{"compound": "AgCuIn2S4", "space_group": "I-42m, No. 121", "method": "r²SCAN", "atomic volume [Å^3/atom]": 22.8}
{"compound": "HfZr3Pb2As2", "space_group": "P3m1, No. 156", "method": "PBEsol", "atomic volume [Å^3/atom]": 22.1}